{"formula": "tetragonal ordered Hf0.25Ti0.75O2", "sg": "P-4m2, no. 115", "case": "+1% (100) biaxial strain", "xc": "PBEsol", "strain-induced change in total energy [meV per atom]": 2.042, "avg. in-plane stress (+ = tension) [GPa]": 2.956}
{"formula": "monoclinic Sc2InGaO6", "sg": "Cm, no. 8", "xc": "HSEsol", "calculated VBM–CBM gap [eV]": 4.4}
{"formula": "Ge2CO2", "sg": "I-4m2", "xc": "revPBE+D3(BJ)", "calculated direct gap E_g,dir [eV]": 1.492}
{"formula": "monoclinic Sc2InGaS6", "sg": "Cm, no. 8", "case": "-2% (001) biaxial strain", "xc": "PBEsol", "hole effective mass (harmonic mean over directions) [m₀]": 0.596, "strain-induced change in total energy [meV per atom]": 5.146, "avg. in-plane stress (+ = tension) [GPa]": -1.926}